1. SrY2F8 [C2/m], F vacancy, site 8j at 0.19 0.14 0.57: HSE06 (remark: further charges may be stable) transition level above valence band (+1/0) 7.72 eV, transition level below conduction band (+1/0) 1.69 eV, transition level above valence band (0/-1) 8.23 eV, transition level below conduction band (0/-1) 1.18 eV
2. rock-salt aluminum nitride, Ti-on-Al substitution: r²SCAN with HSE06 band edges unpaired electrons (charge +1) 0.00, unpaired electrons (charge 0) 1, unpaired electrons (charge -1) 2, unpaired electrons (charge -2) 3
3. orthorhombic RuSb (100) surface [Pnma, #62], top layer 2 Ru, then Sb: r2SCAN work function 4.84 eV
4. orthorhombic bismuth trifluoride (010) surface, top layer F, then BiF: r2SCAN filled surface states above valence top 0.26 eV, empty surface states below conduction bottom 0.21 eV, tensile surface stress averaged over directions 1.0 N/m
5. SrCuSb [P63/mmc], Sb vacancy, in the growth that favours it most: r²SCAN+rVV10 with HSE06 band edges (remark: further charges may be stable) formation energy with Fermi level at valence band top (charge +2) 3.97 eV, formation energy with Fermi level at valence band top (charge +1) 3.06 eV, formation energy with Fermi level at valence band top (charge 0) 3.44 eV
6. kesterite CZTSe, Sb-on-Sn substitution, in the growth that favours it most: r²SCAN with HSE06 band edges formation energy with Fermi level in mid gap 0.72 eV
7. triclinic CuTiPSe5 [P-1, #2], interstitial H atom: DD-RSH-CAM transition level above valence band (+1/0) 0.44 eV, transition level below conduction band (+1/0) 0.71 eV
8. Sr3Al2Sn2 [Immm], (101) surface, ending in half a plane of Sr over Sn: r2SCAN work function 3.29 eV